r2SCAN predicts that a free-standing 1.29 nm thick (100) film of NiAl (space group Pm-3m) (thickness 9 atomic layers, two Al-terminated surfaces, plus an ordered top-side N adlayer, areal density 6.1 at./nm², T = 300 K, I ∥ [011]) (remark: not checked against measurements) has a ballistic conductance per unit width of 14.5 G₀/nm, a G_ballistic/A of 0.874 ×10¹⁵ S/m², a ballistic G/A as a fraction of the bulk value of 0.850, a CRTA conductivity divided by the bulk value at identical τ of 0.728 and a fraction of the adsorbate-free film's ballistic conductance along the same lattice direction of 0.924. RPBE on rescaled r²SCAN geometries predicts that a free-standing 0.99 nm thick (110) film of CuAl₂ (space group I4/mcm) ([001] transport at 300 K, 9-atomic-layer slab with two Al-terminated surfaces, each cleaved 1.35 Å above the underlying Al layer, top side carrying an ordered N adlayer of 4.9 × 10¹⁴ atoms/cm²) (remark: not checked against measurements) has a ballistic conductance per unit width of 6.54 G₀/nm, a G_ballistic/A of 0.502 ×10¹⁵ S/m², a ballistic G/A as a fraction of the bulk value of 0.445, a CRTA conductivity divided by the bulk value at identical τ of 0.228 and a fraction of the adsorbate-free film's ballistic conductance along the same lattice direction of 0.557. RPBE on rescaled r²SCAN geometries predicts that a free-standing 1.17 nm thick (110) film of Ta (space group Im-3m) (5-atomic-layer slab, ordered Cl adsorption on the top side at a coverage of 6.5 × 10¹⁴ atoms/cm², conduction along [1-1-1] at 300 K) (remark: not checked against measurements) has a ballistic conductance per unit width of 16.2 G₀/nm, a G_ballistic/A of 1.06 ×10¹⁵ S/m², a ballistic G/A as a fraction of the bulk value of 0.628, a CRTA conductivity divided by the bulk value at identical τ of 0.411 and a fraction of the adsorbate-free film's ballistic conductance along the same lattice direction of 0.869. PBEsol on rescaled r²SCAN geometries predicts that a free-standing 1.07 nm thick (0001) film of Ru (space group P6₃/mmc) (5-atomic-layer slab, ordered N adsorption on the top side at a coverage of 7.9 × 10¹⁴ atoms/cm², conduction along [1-100] at 300 K) (remark: not checked against measurements) has a ballistic conductance per unit width of 18.9 G₀/nm, a G_ballistic/A of 1.38 ×10¹⁵ S/m², a ballistic G/A as a fraction of the bulk value of 0.973, a CRTA conductivity divided by the bulk value at identical τ of 0.659 and a fraction of the adsorbate-free film's ballistic conductance along the same lattice direction of 0.774. PBEsol on rescaled r²SCAN geometries gives a free-standing 1.02 nm thick (100) film of RuSi (space group Pm-3m) (7 atomic layers, both faces Si-terminated, 300 K, current along [011]) (remark: not checked against measurements; functionals differ widely on its moments) a ballistic conductance per unit width for a Fermi level shift of -0.2 eV of 8.87 G₀/nm, a ballistic conductance per unit width for a Fermi level shift of -0.1 eV of 10.3 G₀/nm, a ballistic conductance per unit width for a Fermi level shift of +0.1 eV of 10.5 G₀/nm and a ballistic conductance per unit width for a Fermi level shift of +0.2 eV of 10.4 G₀/nm. PBEsol on rescaled r²SCAN geometries gives a free-standing 4.01 nm thick (110) film of Mo (space group Im-3m) (18 ML, T = 300 K, I ∥ [1-1-1]) (remark: not checked against measurements) a ballistic conductance per unit width for a Fermi level shift of -0.2 eV of 62.5 G₀/nm, a ballistic conductance per unit width for a Fermi level shift of -0.1 eV of 64.0 G₀/nm, a ballistic conductance per unit width for a Fermi level shift of +0.1 eV of 70.8 G₀/nm and a ballistic conductance per unit width for a Fermi level shift of +0.2 eV of 77.1 G₀/nm. r2SCAN predicts that a free-standing 0.8 nm thick (0001) film of MoP (space group P-6m2) (5 atomic layers, both faces Mo-terminated, with 5.5 F atoms/nm² adsorbed in an ordered layer on the top face, 300 K, current along [11-20]) (remark: not checked against measurements) has a ballistic conductance per unit width for a Fermi level shift of -0.2 eV of 7.76 G₀/nm, a ballistic conductance per unit width for a Fermi level shift of -0.1 eV of 6.85 G₀/nm, a ballistic conductance per unit width for a Fermi level shift of +0.1 eV of 4.60 G₀/nm and a ballistic conductance per unit width for a Fermi level shift of +0.2 eV of 4.30 G₀/nm. RPBE on rescaled r²SCAN geometries predicts that a free-standing 0.61 nm thick (111) film of CoSi₂ (space group Fm-3m) (6 atomic planes, both sides ending in Si 0.77 Å above the adjacent Co plane as cut, ordered N overlayer adsorbed on the upper side at 8.2 atoms nm⁻², current in the [1-21] direction at 300 K) (remark: not checked against measurements) has a ballistic conductance per unit width for a Fermi level shift of -0.2 eV of 6.10 G₀/nm, a ballistic conductance per unit width for a Fermi level shift of -0.1 eV of 5.72 G₀/nm, a ballistic conductance per unit width for a Fermi level shift of +0.1 eV of 4.60 G₀/nm and a ballistic conductance per unit width for a Fermi level shift of +0.2 eV of 3.85 G₀/nm. PBEsol on rescaled r²SCAN geometries predicts that a free-standing 2.38 nm thick (0001) film of Os (space group P63/mmc) (11 atomic layers, 300 K, current along [11-20]) (remark: not checked against measurements) has a ballistic conductance per unit width of 39.2 G₀/nm, a G_ballistic/A of 1.28 ×10¹⁵ S/m², a ballistic G/A as a fraction of the bulk value of 1.08 and a CRTA conductivity divided by the bulk value at identical τ of 0.988. r2SCAN gives a free-standing 0.78 nm thick (001) film of MoSi₂ (space group I4/mmm) (6 atomic planes, both sides ending in Si 1.29 Å above the adjacent Mo plane as cut, ordered O overlayer adsorbed on the upper side at 9.7 atoms nm⁻², current in the [010] direction at 300 K) (remark: not checked against measurements; partly reconstructed from the ideal cut) a ballistic conductance per unit width for a Fermi level shift of -0.2 eV of 4.24 G₀/nm, a ballistic conductance per unit width for a Fermi level shift of -0.1 eV of 3.55 G₀/nm, a ballistic conductance per unit width for a Fermi level shift of +0.1 eV of 3.09 G₀/nm and a ballistic conductance per unit width for a Fermi level shift of +0.2 eV of 3.93 G₀/nm. r2SCAN gives a free-standing 0.22 nm thick (111) film of Rh (space group Fm-3m) (1 ML, T = 300 K, I ∥ [1-21]) (remark: not checked against measurements; magnetic here, unlike the bulk, perhaps spuriously) a ballistic conductance per unit width of 9.07 G₀/nm, a G_ballistic/A of 3.20 ×10¹⁵ S/m², a ballistic G/A as a fraction of the bulk value of 1.39, a CRTA conductivity divided by the bulk value at identical τ of 1.48 and a relative contribution of the majority spin channel to the total ballistic conductance of 29 %. PBEsol on rescaled r²SCAN geometries gives a free-standing 0.67 nm thick (111) film of Ir (space group Fm-3m) (3 atomic layers, with 7.8 N atoms/nm² adsorbed in an ordered layer on the top face, 300 K, current along [1-21]) (remark: not checked against measurements) a ballistic conductance per unit width of 11.6 G₀/nm, a G_ballistic/A of 1.35 ×10¹⁵ S/m², a ballistic G/A as a fraction of the bulk value of 0.668, a CRTA conductivity divided by the bulk value at identical τ of 0.433 and a fraction of the adsorbate-free film's ballistic conductance along the same lattice direction of 0.651. RPBE on rescaled r²SCAN geometries gives a free-standing 0.83 nm thick (010) film of NiSi (space group Pnma) (5 ML, T = 300 K, I ∥ [100]) (remark: not checked against measurements) a ballistic conductance per unit width of 5.38 G₀/nm, a G_ballistic/A of 0.492 ×10¹⁵ S/m², a ballistic G/A as a fraction of the bulk value of 0.772 and a CRTA conductivity divided by the bulk value at identical τ of 0.463. PBEsol on rescaled r²SCAN geometries gives a free-standing 0.85 nm thick (100) film of TiN (space group Fm-3m) (4 ML, T = 300 K, I ∥ [001]) (remark: not checked against measurements) a ballistic conductance per unit width of 12.2 G₀/nm, a G_ballistic/A of 1.13 ×10¹⁵ S/m², a ballistic G/A as a fraction of the bulk value of 0.994 and a CRTA conductivity divided by the bulk value at identical τ of 0.859. r2SCAN gives a free-standing 1.24 nm thick (111) film of NiSi₂ (space group Fm-3m) (12 atomic layers thick, terminated on each side by Si 0.78 Å above the next Ni plane before relaxation, current in the [1-21] direction at 300 K) (remark: not checked against measurements) a ballistic conductance per unit width of 7.86 G₀/nm, a G_ballistic/A of 0.490 ×10¹⁵ S/m², a ballistic G/A as a fraction of the bulk value of 0.857 and a CRTA conductivity divided by the bulk value at identical τ of 0.859. RPBE on rescaled r²SCAN geometries predicts that a free-standing 3.1 nm thick (111) film of Cu (space group Fm-3m) (15-atomic-layer slab, ordered N adsorption on the top side at a coverage of 9 × 10¹⁴ atoms/cm², conduction along [10-1] at 300 K) (remark: not checked against measurements) has a ballistic conductance per unit width of 32.1 G₀/nm, a G_ballistic/A of 0.781 ×10¹⁵ S/m², a ballistic G/A as a fraction of the bulk value of 0.698, a CRTA conductivity divided by the bulk value at identical τ of 0.527 and a fraction of the adsorbate-free film's ballistic conductance along the same lattice direction of 0.705.